We ran PET-OMat-S (machine-learned potential) on Al2NiRu2 (space group I4mm) ([001] axis strained uniaxially by +2.4%) and found that its strain energy is 2.751 meV/atom and its tension-positive uniaxial stress is 2.813 GPa.
We ran PET-OMAD-S (machine-learned potential) on AgCu2In5 (space group Cm) (-2.4% biaxial strain in the (001) plane) and found that its strain energy is 5.238 meV/atom and its average in-plane stress (σ_xx + σ_yy)/2 (tensile > 0) is -1.700 GPa.
When cesium uranyl chloride (Cs2UO2Cl4) (space group C2/m) (+2.25% biaxial strain parallel to (001)) is calculated with LDA+U, the strain energy is 2.215 meV/atom and the average in-plane stress (σ_xx + σ_yy)/2 (tensile > 0) is 0.560 GPa.
We ran PET-OMAD-S (machine-learned potential) on PbInSb (space group P63mc) (+3% biaxial strain parallel to (0001)) and found that its strain energy is 6.647 meV/atom and its average in-plane stress (σ_xx + σ_yy)/2 (tensile > 0) is 1.162 GPa.
We ran SOGGA on Ti2CdI4 (space group C2/m) (-0.8% biaxial strain in the (001) plane) and found that its strain energy is 0.813 meV/atom and its average in-plane stress (σ_xx + σ_yy)/2 (tensile > 0) is -0.396 GPa.
When CaPd4O8 (space group R-3m) (+3% biaxial strain in the (0001) plane, other dimensions held) is calculated with DFT-LDA, the strain energy is 22.04 meV/atom and the average in-plane stress (σ_xx + σ_yy)/2 (tensile > 0) is 8.277 GPa.
We ran PET-OMat-S (machine-learned potential) on cubic K2SnCl6 (space group Fm-3m) (+1% biaxial strain in the (001) plane) and found that its strain energy is 0.294 meV/atom and its average in-plane stress (σ_xx + σ_yy)/2 (tensile > 0) is 0.161 GPa.
When Zr4TiHfSi4 (space group P4/m) (-2% biaxial strain parallel to (001)) is calculated with PET-OMat-S (machine-learned potential), the strain energy is 10.24 meV/atom and the average in-plane stress (σ_xx + σ_yy)/2 (tensile > 0) is -4.693 GPa.